Calculated properties

Q: What does rev-vdW-DF2 give for N2H4* on F-precovered Rh(111), 11.9 F nm⁻² (periodic surface cell of 1.01 square nanometres)?
A: The nearest surface Rh distance from adsorbate N is 2.09 Å, the longest intra-adsorbate N-H bond length is 1.04 Å and the adsorbate N–N bond length is 1.44 Å.